Calculated properties

At the optB88-vdW level, the (010) surface of HfTaSi [Pnma] (7.2 Å film) shows a WF of 4.08 eV.
At the DFT (PBEsol) level, the (100) surface plane of intermetallic Ag2NiSn [P4/nmm] (thickness t = 4.2 Å) shows a WF of 4.37 eV.
According to DFT-LDA, a freestanding sheet of H4FeMnO4 [P2/m] (2-layer) (remark: not the ground state) has a WF of 1.85 eV.
At the SCAN level, a freestanding sheet of WSSe [R3m] (5-layer) (remark: doubtful) shows a WF of 5.80 eV.
According to DFT-LDA, vanadium replacing Mo in a sheet of molybdenum selenide MoSe2 (25% V doping) has a WF of 5.77 eV.
According to DFT (PBE), the (110) surface plane of Hf3TiCN3 [P4mm] (thickness t = 11.3 Å) has a WF of 2.56 eV.
According to DFT (PBEsol), the (001) surface plane of CrB-type NiB (thickness t = 5.9 Å) has a WF of 5.27 eV.
According to r2SCAN meta-GGA, the (11-20) surface plane of GeSiCSn [R3m] (thickness t = 5.7 Å) has a WF of 4.96 eV.
According to DFT (PBE), the (110) surface plane of rock-salt HfN (thickness t = 4.8 Å) has a WF of 3.68 eV. When HfN (Fm-3m) is measured, the work function is 3.7 eV.
According to r2SCAN meta-GGA, the (11-20) surface plane of cobalt nickel silicide CoNiSi4 [R-3m] (thickness t = 5.7 Å) has a WF of 4.95 eV.
According to DFT (PBE), the (001) surface plane of B1 VC (thickness t = 6.3 Å) has a WF of 4.07 eV. When VC (Fm-3m) is measured, the work function is 3.8 eV.
According to DFT (PBEsol), the (110) surface plane of intermetallic MnNiAl2 [P4/mmm] (thickness t = 7.9 Å) has a WF of 4.71 eV.
At the vdW-DF-C09 level, the (10-10) surface plane of hcp Ir (thickness t = 9.4 Å) shows a WF of 5.34 eV. Experimentally, Ir (fcc, Fm-3m) has a work function of 5.27 eV (298 K).
At the r2SCAN+rVV10 level, the (0001) surface plane of intermetallic WMo2 [P-3m1] (thickness t = 8.2 Å) shows a WF of 4.23 eV.
At the r2SCAN+rVV10 level, a sheet of TiSnS2Se2 [P2/m] (1 layer) shows a WF of 6.12 eV.
At the DFT (PBE) level, the (11-20) surface plane of titanium niobium indium carbide TiNbInC [P-6m2] (thickness t = 6.3 Å) shows a WF of 3.61 eV.